Calculated properties

compound	symmetry	theory	result
Mn3Sb4(N2H4)2(OH)2S8	P-1, No. 2	r2SCAN+rVV10	absolute local spin moment on Mn including SOC 4.10 μ_B
Ni7Au2	P-31m, No. 162	r²SCAN	cell volume per atom 12.3 Å³/atom